Within HSE06 (relaxed in HSE06), self-trapped holes (a peroxide at charge +2) in amorphous In-Ga-Zn oxide (In:Ga:Zn = 3:2:1) (on atoms within a few Å of an O site at the top of the valence band, originally bonded to Ga at 2.01 Å, In at 2.12 Å, In at 2.12 Å, Zn at 2.15 Å) (remark: a learned potential made the glass; not checked against measurements, and a related check on crystals missed; one site in one model) is found to have a transition level below conduction band (+2/0) of 1.76 eV, a transition level below conduction band (+2/+1) of 1.36 eV, a transition level below conduction band (+1/0) of 2.17 eV, a transition level above valence band (+2/0) of 0.73 eV, a transition level above valence band (+2/+1) of 1.14 eV and a transition level above valence band (+1/0) of 0.33 eV.

free-standing Janus MoSSe ML (2H) containing Mo at one Se site was studied in rev-vdW-DF2, where its most stable charge with Fermi level in mid gap equals 0.00 e.

Within PBE0-D3(BJ), the gas-phase reaction TaCl(OiPr)4 → Ta(OiPr)4 + Cl is found to have a bond dissociation enthalpy at 298 K of 455.4 kJ/mol and a reaction entropy at 298 K and 1 bar of 138 J/(mol K).

Within a collision-limit estimate on ωB97M(2)//PBE0-D3(BJ), the gas-phase reaction Co(MeCp)(C4H6) → Co(MeCp) + butadiene (C4H6: butadiene) (remark: not checked against measurements; far from the other functionals) is found to have a log10 of an upper bound on the high-pressure rate constant in s⁻¹ (200 °C) of -26.3, a log10 of an upper bound on the high-pressure rate constant in s⁻¹ (300 °C) of -18.1 and a log10 of an upper bound on the high-pressure rate constant in s⁻¹ (400 °C) of -12.3.

Within HSE06+rVV10 on r2SCAN+rVV10 geometries, one Ag atom on free-standing pristine monolayer 1H-MoS2, at 6% biaxial tension (where it lands, in a periodic sheet of 81 atoms) (remark: the spin state depends on the k-mesh) is found to have a highest filled level relative to the vacuum (on the atom's side) of -5.32 eV and a lowest empty level relative to the vacuum (on the atom's side) of -4.87 eV.

Within ωB97M-V/SMD//B3LYP-D4, the second transition state in the aqueous cleavage of the Si-N bond of Si(OSiH3)3-NHSiH3 (a cluster model of silicon oxynitride) by water (helped by H3PO4) (3 further explicit waters, etchant at 1 mol/L, associative path; at this point: H transfer) is found to have a Si-N Wiberg bond order (bond to the leaving group) of 0.40, an intrinsic atomic orbital charge on the central Si of 1.85 e and an intrinsic atomic orbital charge on the leaving N of -0.93 e.

the polar Pca2₁ phase of ZrO2 with 3.12 cat.% Pb and compensating vacancies on 1.56% of O sites (stress-free, one quasi-random Zr31PbO63 cell, uniform polarization reversal with oxygen crossing the cation planes, through Pbcm) was studied in LDA (remark: not checked against measurements), where its switching barrier equals 124.6 meV per formula unit, its energy of the reversed state relative to the start, with the dopants left in place equals 0.0 meV per formula unit and its spontaneous polarization (half the charge switched along c) equals 64.5 μC/cm².

Within B3LYP-D4/C-PCM with 12 explicit outer waters, [CrF3(H2O)3] dissolved in water (octahedral, quartet) is found to have a mean bond length from Cr to F of 1.901 Å, a mean bond length from Cr to water of 2.031 Å, a number of hydrogen bonds donated to the outer waters of 6 and a number of hydrogen bonds accepted from the outer waters of 4.

Within harmonic transition-state theory on r2SCAN+rVV10//rev-vdW-DF2, the reaction Co(EtCp)2* → Co(cyclo[C(CHCH3)CHCHCHCH])(EtCp)* + H* on Al/Co-terminated CoAl(110) precovered with 1.9 CH3CH(CH2)CH3 per nm² (1.6 nm² cell) (remark: the same calculation in rev-vdW-DF2 missed its lab check on clean surfaces' barriers; the program warned about an electronic state; any barrier to entering the layer is left out; the slab's lower magnetic state isn't used; may be too fast, as any rise to the separated fragments isn't counted) is found to have a log10 of the reaction probability per collision from the gas (300 °C, if the layer doesn't block it) of -0.1.

Within HSE06 on r2SCAN geometries, a Ga atom (bonded to 4 O at 1.81 to 1.88 Å) in underdense amorphous InGaZnO4 of density 4.75 g/cm³ (defect-free, quenched sample 5) (remark: such values missed their lab check; a learned potential made the glass) is found to have a quadrupole coupling C_Q of ⁷¹Ga of 17.5 MHz.

the polar Pca2₁ phase of Hf0.5Zr0.5O2 with 6.25 cat.% La and compensating vacancies on 1.56% of O sites ((111) film at 0% biaxial strain, one quasi-random Hf15Zr15La2O63 cell) was studied in PBEsol (remark: not checked against measurements), where its mean static permittivity (at fixed strain) equals 25.2, its static permittivity normal to the film (at fixed strain) equals 25.3, its mean optical permittivity equals 5.29, its static permittivity along the long axis a (at fixed strain) equals 22.2, its static permittivity along b (at fixed strain) equals 26.9 and its static permittivity along the polar axis c (at fixed strain) equals 26.6.

Within RPBE, W at the (10-13)[1-210] symmetric tilt grain boundary in hcp Ru (one solute atom per 0.67 nm²) (remark: only its sign in r2SCAN was checked against measurements) is found to have a Rice-Wang change in the work of separation per solute atom (negative if embrittling) (solute left where the cleavage finds it) of 0.59 eV.

AlCl3 on monoclinic ZrO2(001) after fluorination to 7.5 bridging F per square nanometre (coverage 0.93 per nm², intact) was studied in ωB97M-V//r2SCAN+rVV10 (remark: not checked against measurements; counts from the monomer, though the vapour can be largely dimers), where its adsorption energy (negative if bound) equals -2.38 eV.

Within RPBE//rev-vdW-DF2, the formation of SiH3SiH2* and HCl* from Si2H6* and Cl* on the Si-terminated (011) facet of IrSi (unit cell with b < a < c) is found to have an activation barrier from the separately adsorbed reactants of 1.25 eV.

Within ωB97X-D3(BJ), gaseous Ru(dmbd)(CO)⁺ (doublet, cation of: carbonyl(2,3-dimethylbutadiene)ruthenium) is found to have a zero-point energy of 4.177 eV.

the gas-phase reaction RhCl(PF3)2 + H2 → RhH(PF3)2 + HCl was studied in ωB97M(2)//PBE0-D3(BJ) (remark: not checked against measurements), where its reaction enthalpy at 298 K equals 91.5 kJ/mol.

Within r2SCAN on HSE06 geometries, a vacancy of C in 4H-SiC (P63mc) (4H polytype, charge +1, spin 1/2, on the quasi-cubic site of C, about Cs symmetry, nucleus: C with 4 Si at 1.86 to 1.89 Å, 3.74 Å from the atom with the most spin, mean of 2 alike) (remark: in a test radical the isotropic part was over 25% off the all-electron value) is found to have an isotropic ¹³C hyperfine coupling a of 15.8 MHz and an axial ¹³C hyperfine coupling b (A∥ = a + 2b) of 2.49 MHz.

Zr-alloyed SrTiO3 perovskite with 1 Zr on the Ti sublattice per 4 formula units ((111) film at +2% biaxial strain, space group P1, pseudocubic axes a ≤ b ≤ c, single domain at 0 K and fixed strain) was studied in r2SCAN+rVV10 with PBEsol's Born charges and ε∞ (remark: this method missed its lab check; for one orientation of the dopants; the cell is polar, so this may be a frozen ferroelectric's response; omits the quantum motion that keeps real SrTiO3 non-polar), where its permittivity between fields of ±1 MV/cm (normal to the film) equals 70.4, its polarization induced by 1 MV/cm (normal to the film, in the stiffer sense) equals 6.00 μC/cm² and its energy density stored at 1 MV/cm (normal to the film, in the stiffer sense) equals 3.01 J/cm³.

In the lab, WSi2 (I4/mmm) shows a work function of 4.7 eV (approximate mid-value of reported values). The (101) face of WSi2 (I4/mmm) (outer planes as cut: W/Si/Si/W at depths of 0.0/1.0/2.0/3.0 Å, axes: 3.2 × 3.2 × 7.9 Å) was studied in rev-vdW-DF2 (remark: not checked against measurements), where its work function equals 4.24 eV.

lutetium and tantalum co-doped tetragonal-phase Hf0.5Zr0.5O2 (P42/nmc), at 12.5% and 12.5% of cation sites, respectively (stress-free, one quasi-random Hf12Zr12Lu4Ta4O64 cell) was studied in PBEsol (remark: not checked against measurements), where its shortest edge of the pseudocubic cell equals 5.074 Å, its middle edge of the pseudocubic cell equals 5.086 Å and its longest edge of the pseudocubic cell equals 5.168 Å.

Ti-alloyed polar Pca2₁ HfO2 with Ti on 6.25% of cation sites ((111) film at -3% biaxial strain, one quasi-random Hf30Ti2O64 cell, uniform polarization reversal with oxygen crossing the cation planes, through Pbcm) was studied in PBEsol (remark: not checked against measurements), where its switching barrier equals 120.8 meV per formula unit, its energy of the reversed state relative to the start, with the dopants left in place equals -4.8 meV per formula unit and its spontaneous polarization (half the charge switched along c) equals 65.6 μC/cm².

Within LAK on r2SCAN geometries, a Ga atom (neighbours O at 1.82, 1.87, 1.90 and 1.90 Å; nearest metal Ga at 2.99 Å; 5.39 Å from the defect) at an O vacancy holding one H (charge 0; as H on metal; the missing O was bonded to 1 In and 3 Ga; nearest metals Ga at 2.1 Å, In at 2.1 Å, Ga at 2.3 Å, Ga at 2.4 Å and Ga at 3.3 Å) in amorphous In-Ga oxide (In:Ga = 1:2) (remark: not checked against measurements; a learned potential made the glass; the isotropic part lacks core polarization; this form is never the stable one in HSE06) is found to have an isotropic ⁶⁹Ga hyperfine coupling of 74.5 MHz, a principal ⁶⁹Ga hyperfine value (smallest in size) of 70.8 MHz, a principal ⁶⁹Ga hyperfine value (middle in size) of 71.0 MHz and a principal ⁶⁹Ga hyperfine value (largest in size) of 81.6 MHz.

A Si dangling bond (backed by two Si and one Ge, a centre of the Pb family) near the interface of SiO2 on Si0.5Ge0.5(001) strained to the silicon lattice (0.9 Å into the Si0.5Ge0.5 from interface 1, total charge 0, reaction: Si• + H2 → Si-H + H) was studied in r²SCAN (remark: one path at one site in one model; the released atom ends up bonded, not free; the reactants have a lower arrangement; the same calculation in HSE06 missed its lab check), where its forward barrier equals 1.08 eV.

Within optB88-vdW//r2SCAN+rVV10, MoCl5 adsorbed on a full inhibitor layer of butanethiol (bound by BuSH → C4H9S* + H*; 0.7 per nm²) on dried amorphous SiO2 surface exposing strained Si sites (free OH density 1.4 nm⁻²) (1.45 nm² cell) (remark: not checked against measurements; one patch of a glass that a learned potential made; the slab has a lower form) is found to have a molecular adsorption energy (negative if bound) of -0.98 eV.